When AgCsTe (Cmcm, #63) is calculated with r2SCAN+rVV10, the ρ is 4.99 g/cm³ and the cohesive energy (E_coh) is 2.84 eV atom⁻¹.

We ran DFT (r2SCAN) on Ta2Ti7C6 (R-3, #148) and found that its ρ is 6.94 g/cm³, its cohesive energy (E_coh) is 7.12 eV atom⁻¹ and its DOS(EF) is 0.686 per eV per atom.

When LiCr2F6 (Pc) is calculated with r2SCAN+U, the degree of spin polarisation of a current flowing in the best direction is 0.0 %, the largest altermagnetic band splitting is 0.00 eV, the mean altermagnetic spin-splitting energy ⟨ΔE⟩ is 0.000 eV and the stabilization energy of the best altermagnetic state over the best non-altermagnetic state is -5.6 meV per magnetic atom.

We ran DFT (r2SCAN) on La2Li2Si3 (Cmcm, #63) and found that its computed band-gap energy is 0.00 eV.

We ran DFT (r2SCAN) on Zn2(NH2)N (C2) and found that its net magnetization is 0.00 μB per atom.

When CaMgRh4B4 (F222) is calculated with DFT (r2SCAN), the ΔHf is -0.56 eV atom⁻¹.

We ran r2SCAN+rVV10 on NbI4Cl (I4, #79) and found that its net magnetization is 0.00 μB per atom.

We ran DFT (r2SCAN) on TcNbSrKO6 (P4mm, #99) and found that its volume per atom is 12.6 Å3/atom.

When BeSbF5 (P1, #1) is calculated with r2SCAN+rVV10, the ρ is 3.92 g/cm³, the signed distance to the hull of all other phases (positive above) is 22 meV atom⁻¹ and the cohesive energy (E_coh) is 4.51 eV atom⁻¹.

We ran r2SCAN+rVV10 on NaCu3I4 (P-43m) and found that its ΔHf is -0.42 eV atom⁻¹.

We ran DFT (r2SCAN) on GaIrSr (Imma, #74) (NM calculation) and found that its volume per atom is 19.8 Å3/atom.

When half-Heusler ScNiSb (F-43m) is calculated with DFT (r2SCAN), the net magnetization is 0.00 μB per atom.

When KAgBr3 (Pnma) is calculated with r2SCAN+rVV10, the volume per atom is 29.2 Å3/atom.

When CrMnLa2O6 (C2/m, #12) is calculated with r2SCAN+U, the site magnetic moment (max.) is 3.27 μB, the magnetization is 0.00 T and the magnetic energy difference ΔE = E_other − EFM (lowest-energy other order) is -28 meV per magnetic atom.

We ran HSEsol on ThCu2SrTe4 (C2/m, #12) and found that its computed band-gap energy is 1.03 eV.

We ran DFT (r2SCAN) on LuTlF6 (P-6m2, #187) and found that its volume per atom is 11.3 Å3/atom.